Calculated properties

- gaseous SiMe(SH), name: methyl(sulfanyl)silicon: binary-encounter-Bethe (BEB) theory on G0W0 levels//ωB97X-D3(BJ) (remark: not checked against measurements) Maxwellian electron-impact ionization rate coefficient at Te = 2 eV 5.6e-16 m³/s, Maxwellian electron-impact ionization rate coefficient at Te = 3 eV 3.8e-15 m³/s, Maxwellian electron-impact ionization rate coefficient at Te = 5 eV 2.1e-14 m³/s, Maxwellian electron-impact ionization rate coefficient at Te = 10 eV 9.6e-14 m³/s